FeSbTe (P21/c): calculated and measured properties

### Density
| source | value | notes |
|---|---|---|
| r2SCAN meta-GGA | 7.91 g/cm³ | calculated |
| rev-vdW-DF2 | 8.28 g/cm³ | calculated |
| r2SCAN+rVV10 | 8.39 g/cm³ | calculated |
| HSE06 hybrid DFT | 8.499 g/cm³ | calculated |
| DFT (PBEsol) | 8.553 g/cm³ | calculated |
| experiment | 7.97 g/cm³ | arsenopyrite type, 298 K, X-ray density |